Computed values

HgNaBrF₂ in P2₁/m; r2SCAN+rVV10; distance to the next valence band: 0.06 eV
potassium zirconium sulfide (K₄ZrS₄) in P1̄; r2SCAN+rVV10; distance to the next valence band: 0.00 eV
TlRb₂SbF₆ in R3; r²SCAN; distance to the next valence band: 1.53 eV
lead platinum titanium oxide (PbPtTiO₆) in P3̄1c; r²SCAN; distance to the next valence band: 0.00 eV
CsIClF in R3m; r2SCAN+rVV10; distance to the next valence band: 0.00 eV
C₁₆H₁₂N₂O₃ in P1̄; r2SCAN+rVV10; distance to the next valence band: 0.05 eV
C15H11ClO2 in P-1; r2SCAN+rVV10; distance to the next valence band: 0.05 eV
barium strontium antimonide (Ba₂Sr₃Sb₄) in P2₁/c; r2SCAN+rVV10; distance to the next valence band: 0.00 eV
RbSbS₃ in P2₁; r2SCAN+rVV10; distance to the next valence band: 0.21 eV
potassium sodium bromide (KNa₄Br₅) in C2/m; r2SCAN+rVV10; distance to the next valence band: 0.00 eV
pyrite-type SnN₂; r²SCAN; distance to the next valence band: 0.00 eV
potassium thallium indium chloride (K₃TlIn₂Cl₆) in C2/m; r2SCAN+rVV10; distance to the next valence band: 0.00 eV
Ca₅Si₂N₆ in C2/m; r²SCAN; distance to the next valence band: 0.03 eV
lithium erbium bismuth sulfide (Li₃Er₂BiS₆) in C2/m; r²SCAN; distance to the next valence band: 0.25 eV
C₁₆H₁₁F₃N₂O₃ in P1̄; r2SCAN+rVV10; distance to the next valence band: 0.01 eV
potassium lanthanum rhenium oxide (K₂LaReO₆) in Fm3̄m; r²SCAN; distance to the next valence band: 0.00 eV
MgBaSbH in P3m1; r2SCAN+rVV10; distance to the next valence band: 0.20 eV
cesium magnesium arsenide (CsMgAs) in P4/nmm; r2SCAN+rVV10; distance to the next valence band: 0.00 eV
MgGeP₂O₈ in C2/m; r²SCAN; distance to the next valence band: 0.51 eV
calcium vanadium oxide (Ca₃V₂O₈) in C2/m; r²SCAN; distance to the next valence band: 0.06 eV
C₁₀H₄O₉Sr₂ in C2/c; r2SCAN+rVV10; distance to the next valence band: 0.00 eV
C₁₃H₈F₂N₄S in C2/c; r2SCAN+rVV10; distance to the next valence band: 0.09 eV
barium indium aluminum telluride (BaInAlTe₄) in P4/nbm; r2SCAN+rVV10; distance to the next valence band: 0.00 eV
C20H22N2O in P1; r2SCAN+rVV10; distance to the next valence band: 0.73 eV